Computed values

r2SCAN+rVV10 predicts that orthorhombic CdHg₂SeS₂ (Imm2, orthorhombic) has a formation energy of -0.39 eV per atom.
r2SCANh gives a neutral S vacancy in TlScS2 (P63/mmc) a change of the net moment by a vacancy of 0.00 μB.